Compound & Space group & Theory & Remark & Top optical phonon [cm⁻¹] \\
\hline
Al4InN4As & R3m & PET-OMat-S (machine-learned potential) & without LO-TO splitting & 736 \\